DFT results

[PET-OMAD-S (machine-learned potential)] YPt4CuGa2 in P4/mmm: isotropic shear modulus μ (Hill approximation) = 47.59 GPa, E_Hill = 130.3 GPa, elastic constant C11 = 213.6 GPa, elastic constant C12 = 136.8 GPa, elastic constant C13 = 144.2 GPa, elastic constant C33 = 222.0 GPa
[PET-MAD-S 1.6+D3(BJ) (machine-learned potential)] Al3P2As in Imm2: isotropic shear modulus μ (Hill approximation) = 45.58 GPa, E_Hill = 114.3 GPa, Voigt-Reuss-Hill Poisson ratio ν_VRH = 0.254, Vickers hardness HV from an empirical formula = 6.883 GPa, isotropic aggregate VP = 6.939 km s⁻¹, polycrystalline transverse sound velocity = 3.983 km s⁻¹
[PBEsol] In4GaSb5 in Imm2: isotropic shear modulus μ (Hill approximation) = 21.95 GPa, E_Hill = 56.48 GPa, Voigt-Reuss-Hill Poisson ratio ν_VRH = 0.286, Vickers hardness HV from an empirical formula = 3.315 GPa, isotropic aggregate VP = 3.598 km s⁻¹, polycrystalline transverse sound velocity = 1.969 km s⁻¹
[PET-OMAD-S (machine-learned potential)] Cd3ZnSeTe3 in R3m: isotropic shear modulus μ (Hill approximation) = 15.54 GPa, E_Hill = 41.75 GPa, elastic constant C11 = 67.90 GPa, elastic constant C12 = 32.79 GPa, elastic constant C13 = 30.05 GPa, elastic constant C33 = 78.22 GPa
[PBEsol] LiZnP in F-43m: isotropic shear modulus μ (Hill approximation) = 55.78 GPa, E_Hill = 132.8 GPa, elastic constant C11 = 136.9 GPa, elastic constant C12 = 38.76 GPa, elastic constant C44 = 60.76 GPa
[PET-OMat-S (machine-learned potential)] Mg2Cd2SeTe3 in Amm2: isotropic shear modulus μ (Hill approximation) = 12.95 GPa, E_Hill = 34.72 GPa, Voigt-Reuss-Hill Poisson ratio ν_VRH = 0.341, isotropic aggregate VP = 3.435 km s⁻¹, polycrystalline transverse sound velocity = 1.687 km s⁻¹, elastic-constant Debye temperature TD = 174.9 K
[MACE-MPA-0 (machine-learned potential)] NiPd2Pt3Sb6 in R-3: isotropic shear modulus μ (Hill approximation) = 33.82 GPa, E_Hill = 92.08 GPa, maximum phonon frequency at Γ (simulation cell) = 194.6 cm⁻¹, ΔH_mix relative to NiPtSb2 (P-3m1) and PdPtSb2 (P-3m1) = 6.964 meV per atom, Voigt-Reuss-Hill Poisson ratio ν_VRH = 0.361, isotropic aggregate VP = 3.836 km s⁻¹
[PBEsol] YIn2GaO6 in P-6m2: isotropic shear modulus μ (Hill approximation) = 47.55 GPa, E_Hill = 129.5 GPa, elastic constant C11 = 228.0 GPa, elastic constant C12 = 162.8 GPa, elastic constant C13 = 101.8 GPa
[PBEsol] ZnPbP2 in I-42d: isotropic shear modulus μ (Hill approximation) = 33.68 GPa, E_Hill = 86.02 GPa, elastic constant C11 = 92.51 GPa, elastic constant C12 = 50.05 GPa, elastic constant C13 = 49.26 GPa, elastic constant C33 = 95.96 GPa
[PBEsol] Rb2CdZnSb2 in P-6m2: isotropic shear modulus μ (Hill approximation) = 15.65 GPa, E_Hill = 38.80 GPa, elastic constant C11 = 70.39 GPa, elastic constant C12 = 28.47 GPa, elastic constant C13 = 7.70 GPa, elastic constant C33 = 27.62 GPa
[PET-MAD-S 1.6 (machine-learned potential)] IrAg2CuAl4 in P3m1: isotropic shear modulus μ (Hill approximation) = 42.79 GPa, E_Hill = 115.1 GPa, elastic constant C11 = 202.2 GPa, elastic constant C12 = 99.72 GPa, elastic constant C13 = 67.76 GPa, elastic constant C33 = 234.7 GPa
[GFN1-xTB (tight binding)] InGa5As6 in P31m: isotropic shear modulus μ (Hill approximation) = 26.23 GPa, E_Hill = 68.64 GPa, maximum phonon frequency at Γ (simulation cell) = 241.9 cm⁻¹, ΔH_mix relative to InAs (P63mc) and GaAs (P63mc) = -111.1 meV per atom, Voigt-Reuss-Hill Poisson ratio ν_VRH = 0.308, Vickers hardness HV from an empirical formula = 3.961 GPa
[SevenNet-0 (machine-learned potential)] KInO2 in P-3m1: isotropic shear modulus μ (Hill approximation) = 37.43 GPa, E_Hill = 97.82 GPa, elastic constant C11 = 170.6 GPa, elastic constant C12 = 68.33 GPa, elastic constant C13 = 27.18 GPa, elastic constant C33 = 175.2 GPa
[vdW-DF3-opt2] Li2BaCaSb2 in P-3m1: isotropic shear modulus μ (Hill approximation) = 29.06 GPa, E_Hill = 68.81 GPa, elastic constant C11 = 80.49 GPa, elastic constant C12 = 14.91 GPa, elastic constant C13 = 19.22 GPa
[PET-MAD-S 1.6 (machine-learned potential)] Rb3CuI2 in Immm: isotropic shear modulus μ (Hill approximation) = 4.76 GPa, E_Hill = 12.12 GPa, Voigt-Reuss-Hill Poisson ratio ν_VRH = 0.275, isotropic aggregate VP = 2.158 km s⁻¹, polycrystalline transverse sound velocity = 1.203 km s⁻¹, elastic-constant Debye temperature TD = 109.5 K
[MACE-MPA-0 (machine-learned potential)] LaLuScMg3 in I4/mmm: isotropic shear modulus μ (Hill approximation) = 21.74 GPa, E_Hill = 55.38 GPa, elastic constant C11 = 84.72 GPa, elastic constant C12 = 0.88 GPa, elastic constant C13 = 34.93 GPa, elastic constant C33 = 56.98 GPa
[PBEsol] rock-salt CaTe in Fm-3m: isotropic shear modulus μ (Hill approximation) = 25.34 GPa, E_Hill = 62.91 GPa, elastic constant C11 = 93.94 GPa, elastic constant C12 = 13.86 GPa, elastic constant C44 = 18.49 GPa, maximum phonon frequency at Γ (simulation cell) = 172.3 cm⁻¹
[GFN1-xTB (tight binding)] AgRu7 in P4/mmm: isotropic shear modulus μ (Hill approximation) = 90.14 GPa, E_Hill = 230.5 GPa, elastic constant C11 = 351.9 GPa, elastic constant C12 = 67.58 GPa, elastic constant C13 = 117.1 GPa, elastic constant C33 = 258.6 GPa
[Stillinger-Weber (force field)] Zn4CdS2Te3 in Cm: isotropic shear modulus μ (Hill approximation) = 29.76 GPa, E_Hill = 78.26 GPa, maximum phonon frequency at Γ (simulation cell) = 427.6 cm⁻¹, ΔH_mix relative to Cd5S2Te3 (Imm2) and Zn5S2Te3 (Imm2) = -2.637 meV per atom, Voigt-Reuss-Hill Poisson ratio ν_VRH = 0.315, isotropic aggregate VP = 4.566 km s⁻¹
[SevenNet-0 (machine-learned potential)] Li2Ga2SSe3 in C2: isotropic shear modulus μ (Hill approximation) = 15.97 GPa, E_Hill = 41.30 GPa, Voigt-Reuss-Hill Poisson ratio ν_VRH = 0.293, isotropic aggregate VP = 3.805 km s⁻¹, polycrystalline transverse sound velocity = 2.058 km s⁻¹, elastic-constant Debye temperature TD = 239.6 K
[PET-OMat-S (machine-learned potential)] Zn2Ga2Sn2Bi5Sb in C2: isotropic shear modulus μ (Hill approximation) = 16.11 GPa, E_Hill = 41.78 GPa, maximum phonon frequency at Γ (simulation cell) = 178.1 cm⁻¹, ΔH_mix relative to ZnGaSnSb3 (Imm2) and ZnGaSnBi3 (Imm2) = -2.580 meV per atom, Voigt-Reuss-Hill Poisson ratio ν_VRH = 0.296, isotropic aggregate VP = 2.896 km s⁻¹
[PBEsol] CaSeO4 in I41/amd: isotropic shear modulus μ (Hill approximation) = 30.26 GPa, E_Hill = 79.56 GPa, elastic constant C11 = 126.0 GPa, elastic constant C12 = 18.89 GPa, elastic constant C13 = 47.58 GPa
[PBEsol] La4NiPt3Bi4 in P-43m: isotropic shear modulus μ (Hill approximation) = 36.87 GPa, E_Hill = 96.73 GPa, maximum phonon frequency at Γ (simulation cell) = 154.1 cm⁻¹, ΔH_mix relative to LaNiBi (F-43m) and LaPtBi (F-43m) = 7.798 meV per atom, Voigt-Reuss-Hill Poisson ratio ν_VRH = 0.312, isotropic aggregate VP = 3.553 km s⁻¹
[PBEsol] GaAlBAs3 in Imm2: isotropic shear modulus μ (Hill approximation) = 52.15 GPa, E_Hill = 130.1 GPa, Voigt-Reuss-Hill Poisson ratio ν_VRH = 0.248, Vickers hardness HV from an empirical formula = 7.874 GPa, isotropic aggregate VP = 5.746 km s⁻¹
[PBEsol] Cs2CuCl in Cmcm: isotropic shear modulus μ (Hill approximation) = 5.89 GPa, E_Hill = 14.90 GPa, Voigt-Reuss-Hill Poisson ratio ν_VRH = 0.265, isotropic aggregate VP = 2.208 km s⁻¹, polycrystalline transverse sound velocity = 1.249 km s⁻¹, elastic-constant Debye temperature TD = 120.8 K
[rVV10] La2In2Se5S in Cm: isotropic shear modulus μ (Hill approximation) = 12.41 GPa, E_Hill = 33.54 GPa, Voigt-Reuss-Hill Poisson ratio ν_VRH = 0.352, hole effective mass (harmonic mean over directions) = 0.629 m0
[SevenNet-0 (machine-learned potential)] Ta3NbMo2 in P4/mmm: isotropic shear modulus μ (Hill approximation) = 32.07 GPa, E_Hill = 91.92 GPa, elastic constant C11 = 285.7 GPa, elastic constant C12 = 207.8 GPa, elastic constant C13 = 201.8 GPa, elastic constant C33 = 276.0 GPa
[PET-OMAD-S (machine-learned potential)] Ti5Pd in P4/mmm (remark: doubtful: it relaxed to a cell whose proportions differ from the given one's by over 8%): isotropic shear modulus μ (Hill approximation) = 30.88 GPa, E_Hill = 84.91 GPa, elastic constant C11 = 153.0 GPa, elastic constant C12 = 87.49 GPa, elastic constant C13 = 105.9 GPa, elastic constant C33 = 118.6 GPa
[PET-MAD-S 1.6 (machine-learned potential)] BaHfN2 in I-42d: isotropic shear modulus μ (Hill approximation) = 29.71 GPa, E_Hill = 80.60 GPa, elastic constant C11 = 194.8 GPa, elastic constant C12 = 68.18 GPa, elastic constant C13 = 79.74 GPa, elastic constant C33 = 84.31 GPa
[MACE-MPA-0 (machine-learned potential)] RuRh2 in Immm: isotropic shear modulus μ (Hill approximation) = 174.2 GPa, E_Hill = 440.6 GPa, Voigt-Reuss-Hill Poisson ratio ν_VRH = 0.265, isotropic aggregate VP = 6.724 km s⁻¹, polycrystalline transverse sound velocity = 3.803 km s⁻¹, elastic-constant Debye temperature TD = 521.2 K
[PET-OMAD-S (machine-learned potential)] CaCd5 in P6/mmm: isotropic shear modulus μ (Hill approximation) = 25.82 GPa, E_Hill = 66.73 GPa, elastic constant C11 = 83.95 GPa, elastic constant C12 = 33.14 GPa, elastic constant C13 = 36.14 GPa, elastic constant C33 = 106.9 GPa
[SevenNet-0 (machine-learned potential)] Hf4GaP in I422: isotropic shear modulus μ (Hill approximation) = 45.36 GPa, E_Hill = 123.2 GPa, elastic constant C11 = 212.9 GPa, elastic constant C12 = 109.8 GPa, elastic constant C13 = 125.4 GPa, elastic constant C33 = 162.5 GPa